CsKF2 [P4/mmm] | RPBE | theoretical smallest direct gap 5.442 eV
InSc2BN4 [Cm] | HSEsol | theoretical smallest direct gap 1.872 eV
monoclinic Mo2S3Se [C2/m], two-dimensional (2D) nanosheet, 1 layer | HSE06@PBE | theoretical smallest direct gap 2.234 eV
monoclinic CdSn5O6 [Pm], two-dimensional (2D) nanosheet, 1 layer | LDA | theoretical smallest direct gap 1.591 eV